| compound | case | functional | remark | relative Gibbs energy of the pre-reactive complex (25 °C, separated reactants as zero) [kJ/mol] | Gibbs energy of activation for TS1 measured from the separated reactants (B-F formation and H transfer, 25 °C) [kJ/mol] | Gibbs free energy of the first intermediate (adduct) relative to the separated reactants at 25 °C [kJ/mol] | ΔG of the second intermediate vs. separated reactants (adduct, 25 °C) [kJ/mol] | ΔG(separated reactants → TS3, 25 °C) for B–O cleavage coupled with 2 H transfers [kJ/mol] | ΔG_PC relative to isolated reactants (T = 25 °C) [kJ/mol] |
|---|---|---|---|---|---|---|---|---|---|
| the aqueous cleavage of the B-O bond of B(OH)2-OSi(OH)3 (a cluster model of borosilicate glass) by HF with H3O⁺ | 3 further explicit waters, etchant at 1 mol/L, its parts already together, associative path | DLPNO-CCSD(T)/CBS//B3LYP-D4 plus ωB97M-V/SMD solvation | this method missed its lab check | 30.5 | 54.0 | 21.3 | 6.5 | 44.6 | 21.5 |